When the indium arsenide (110)/barium zirconate (110) heterointerface is calculated with r2SCAN+rVV10 with HSE06 band edges, the valence band offset of InAs with respect to BaZrO3 is 3.17 eV and the conduction band offset of InAs with respect to BaZrO3 is -1.21 eV.

When barium orthovanadate (0001) deposited on gallium phosphate (0001) is calculated with r2SCAN+rVV10, the ideal work of separation (W_sep) is 1.54 J/m2, the shortest film–substrate distance is 1.85 Å and the interface dipole barrier is -3.47 eV.